Computed values

crystal & case & functional & shortest distance from the molecule's N to the surface's Ru [Å] & shortest distance from the molecule's Hf to an inhibitor's S [Å] & height of the precursor's Hf above the undisturbed layer's top heavy atom [Å] & net Bader charge of the adsorbed molecule [e] \\
\hline
bare Ru(0001) & tetrakis(dimethylamido)hafnium adsorbed on a full inhibitor layer of benzenethiol (bound by PhSH → C6H5* + S* + ½ H2; 1.9 per nm²), less one molecule per cell,, 1.57 nm² cell & r2SCAN+rVV10 & 2.26 & 2.75 & 1.4 & 0.16 \\